| formula | system | method | remark | result |
|---|---|---|---|---|
| gaseous SbCl(OEt) | name: chloro(ethoxo)antimony | ωB97M-V//ωB97X-D3(BJ) | not checked against measurements | adiabatic ionization potential 7.53 eV |
| tetragonal (P42/nmc) ZrO2 with Sb on 6.25% of the cation sites and compensating vacancies on 1.56% of the O sites | stress-free, one quasi-random Zr30Sb2O63 cell | r2SCAN+rVV10 | - | effective coordination number of Sb 4.1; average bond distance of Sb to its bonded neighbors 2.098 Å; effective coordination number of Zr 6.5; average bond distance of Zr to its bonded neighbors 2.147 Å; effective coordination number of O 3.3; average bond distance of O to its bonded neighbors 2.147 Å |
| 180° DW on (010) in o-Hf0.5Zr0.5O2 (Pca21) | with the tetragonal pattern reversed and the polar layers shifted by half a cell, cations ordered in planes that alternate along c, at +2% biaxial strain across the polar axis | DFT-PBEsol | not checked against measurements; the cell's two walls differ | domain wall energy density 321.1 mJ/m²; domain-wall migration barrier for a one-step shift of the whole wall, with O staying in its cation tetrahedron 181.3 mJ/m² |
| gas-phase reaction Ti(C5Me5)(OMe)3 → Ti(OMe)3 + C5Me5 | - | PBE0-D3(BJ) | - | minimum Ti-C distance to the leaving ligand in the reactant 2.358 Å; longest Ti-C contact to the leaving ligand before dissociation, in the reactant 2.402 Å; total WMBO to the leaving ligand 1.10; Bader charge of the leaving ligand in the reactant -0.39 e; electronic dissociation energy to unrelaxed fragments 404 kJ mol⁻¹ |